## SrIrGa5 in P4/mmm
DFT-r2SCAN results
field gradient Vzz (Ir): 2.32 ×10²¹ V/m²
field gradient's asymmetry (Ir): 0.00
quadrupole coupling size (Ir): 45.8 MHz
highest NQR line (Ir): 22.9 MHz

## CaPtAl2Si in I4mm
DFT-r2SCAN results
field gradient Vzz (Pt): -22.6 ×10²¹ V/m²
field gradient's asymmetry (Pt): 0.00

## Fe2Ni6Au in C2/m
DFT-r2SCAN results
field gradient Vzz (Au): 5.97 ×10²¹ V/m²
field gradient's asymmetry (Au): 0.86
quadrupole coupling size (Au): 78.9 MHz
highest NQR line (Au): 44.0 MHz

## Mn2PdAu in Pmmm
DFT-r2SCAN results
field gradient Vzz (Au): -8.14 ×10²¹ V/m²
field gradient's asymmetry (Au): 0.79
quadrupole coupling size (Au): 108 MHz
highest NQR line (Au): 59.2 MHz

## HfRhPt2 in P4/mmm
DFT-r2SCAN results
field gradient Vzz (Hf): -1.01 ×10²¹ V/m²
quadrupole coupling size (Hf): 82.2 MHz
highest NQR line (Hf): 17.6 MHz

## Pd5Au2In in I4/mmm
DFT-r2SCAN results
field gradient Vzz (Au): 0.74 ×10²¹ V/m²
field gradient's asymmetry (Au): 0.00
quadrupole coupling size (Au): 9.83 MHz
highest NQR line (Au): 4.92 MHz

## TaFeRuPt in Pmmm
DFT-r2SCAN results
field gradient Vzz (Ta): -1.68 ×10²¹ V/m²
field gradient's asymmetry (Ta): 0.34
quadrupole coupling size (Ta): 129 MHz
highest NQR line (Ta): 27.2 MHz

## Ca2PtCu in Amm2
DFT-r2SCAN results
field gradient Vzz (Pt): 12.7 ×10²¹ V/m²
field gradient's asymmetry (Pt): 0.53

## RhPt6Cu in P4/mmm
DFT-r2SCAN results
field gradient Vzz (Rh): 0.29 ×10²¹ V/m²

## Ag2HgSiSeS3 in Cm
DFT-r2SCAN results
field gradient Vzz (Hg): 21.0 ×10²¹ V/m²
field gradient's asymmetry (Hg): 0.42
quadrupole coupling size (Hg): 197 MHz
highest NQR line (Hg): 101 MHz

## MoCo2Pt in I-4m2
DFT-r2SCAN results
field gradient Vzz (Pt): -4.80 ×10²¹ V/m²
field gradient's asymmetry (Pt): 0.00

## SrPtCuIn5 in Imm2
DFT-r2SCAN results
field gradient Vzz (Pt): 2.15 ×10²¹ V/m²
field gradient's asymmetry (Pt): 0.33